Calculated properties

Task: estimate the r²SCAN-D4//ωB97X-D3(BJ) result for the gas-phase dissociative ionization e⁻ + IrCp(CO)(thf) → IrCp(CO)⁺ + THF + 2 e⁻ (thf: tetrahydrofuran) (remark: not checked against measurements).
Answer: 0 K thermochemical threshold energy 8.14 eV

Task: estimate the ωB97M-V//ωB97X-D3(BJ) result for the gas-phase dissociative ionization e⁻ + Co(CO)(NO)(thf) → Co(CO)(thf)⁺ + NO + 2 e⁻ (thf: tetrahydrofuran) (remark: not checked against measurements; the double hybrid and the other functionals disagree; spin-contaminated).
Answer: 0 K thermochemical threshold energy 7.14 eV

Task: estimate the ωB97M-V//ωB97X-D3(BJ) result for the gas-phase ion-pair formation e⁻ + TaCl4(NMe2) → TaCl4⁻ + NMe2⁺ (rearranged) + e⁻ (remark: not checked against measurements; a ground state's spin is unsure).
Answer: 0 K thermochemical threshold energy 6.98 eV

Q: What does ωB97M-V//ωB97X-D3(BJ) give for the gas-phase dissociative electron attachment e⁻ + Mn(SiH3)(CO)4 → Mn(CO)4 + SiH3⁻ (remark: not checked against measurements; a ground state's spin is unsure)?
A: The 0 K thermochemical threshold energy is 1.22 eV.

Q: What does ωB97M-V//ωB97X-D3(BJ) give for the gas-phase dissociative electron attachment e⁻ + SbH2(OSiMe3) → SbH2⁻ + OSiMe3 (remark: not checked against measurements)?
A: The 0 K thermochemical threshold energy is 2.06 eV.

Q: What does PBE0-D3(BJ)//ωB97X-D3(BJ) give for the gas-phase dissociative electron attachment e⁻ + Se(NEtMe)2 → Se(NEtMe) + NEtMe⁻ (remark: not checked against measurements)?
A: The 0 K thermochemical threshold energy is 1.17 eV.

Q: What does CCSD(T)//ωB97X-D3(BJ) give for the gas-phase ion-pair formation e⁻ + TeF6 → TeF5⁺ + F⁻ + e⁻ (remark: not checked against measurements)?
A: The 0 K thermochemical threshold energy is 11.65 eV.

Task: estimate the r²SCAN-D4//ωB97X-D3(BJ) result for the gas-phase dissociative electron attachment e⁻ + Cr(C2Me2)(CO)4 → Cr(CO)4⁻ + MeC≡CMe (C2Me2: 2-butyne) (remark: not checked against measurements).
Answer: 0 K thermochemical threshold energy 0.17 eV

Task: estimate the r²SCAN-D4//ωB97X-D3(BJ) result for the gas-phase dissociative electron attachment e⁻ + PMe2(NEtMe) → PMe2⁻ + NEtMe (remark: not checked against measurements).
Answer: 0 K thermochemical threshold energy 2.13 eV

Q: What does B2GP-PLYP-D3(BJ)//ωB97X-D3(BJ) give for the gas-phase dissociative ionization e⁻ + SeMe(NEt2) → SeMe + NEt2⁺ (rearranged) + 2 e⁻ (remark: not checked against measurements)?
A: The 0 K thermochemical threshold energy is 7.06 eV.

Q: What does CCSD(T)//ωB97X-D3(BJ) give for the gas-phase dissociative ionization e⁻ + TeCl(NEt2) → Te(NEt2) + Cl⁺ + 2 e⁻ (remark: not checked against measurements)?
A: The 0 K thermochemical threshold energy is 15.62 eV.

Task: estimate the r²SCAN-D4//ωB97X-D3(BJ) result for the gas-phase dissociative electron attachment e⁻ + Mn(OH)(hfac) → Mn(OH)⁻ + hfac (hfac: hexafluoroacetylacetonato) (remark: not checked against measurements).
Answer: 0 K thermochemical threshold energy 3.84 eV